| Compound | Symmetry | Case | Theory | Remark | Maximum zone-center phonon frequency (no LO-TO splitting) [cm-1] |
|---|---|---|---|---|---|
| rhombohedral Cd2CsBO3BrCl | R3 | - | MACE-MPA-0 (machine-learned potential) | without LO-TO splitting | 1175 |
| tetragonal ZnNiSi | P4_2/mmc | - | DFT-PBEsol | without LO-TO splitting | 349 |
| monoclinic YAcRb2Se4 | P2/m | - | DFT (r2SCAN) | without LO-TO splitting | 176 |
| trigonal Al2Zn2Se5 | P-3m1 | - | HSE06+D3 | without LO-TO splitting | 480 |
| SrLaZnNbO6 | P1 | - | SevenNet-0 (machine-learned potential) | without LO-TO splitting | 724 |
| KNaLiAs | R3m | - | MACE-MPA-0 (machine-learned potential) | without LO-TO splitting | 293 |
| monoclinic Al3BN2P2 | Cm | lattice fixed to that of Al3BN2As2 | DFT (r2SCAN) | without LO-TO splitting | 714 |
| cubic AgNiMg2 | Fm-3m | - | PET-OMAD-S (machine-learned potential) | without LO-TO splitting | 283 |